As1 Rb1 Zn1 in P63/mmc, hexagonal | r2SCAN+rVV10 with independent particles and r2SCAN+rVV10's gap | independent-particle electronic dielectric constant 8.65 | variation of the optical absorption onset with polarisation 1.64 eV
Cs1 Pt1 Rb1 in P63/mmc, hexagonal | r2SCAN+rVV10 | volume 34.1 Å³/atom
Hf2SnB2 in P-6m2 | r2SCAN | magnetization M 0.00 μB per atom
RbSeO2F in P21/m | r2SCAN | calculated band gap 3.93 eV
O3 Ra1 Sb1 in Fm-3m, cubic | r2SCAN | high-frequency dielectric constant 6.08
BaYZn3GaO7 in P63mc | HSE06 | calculated band gap 4.06 eV
LuHfW3Re in R3m | isotropic Eliashberg theory in PBEsol | isotropic Migdal–Eliashberg critical temperature 0.0 K
H2 Rb2 Se1 Te1 in Pmc21, orthorhombic | r2SCAN | clamped-ion permittivity ε∞ computed with the r2SCAN functional 4.01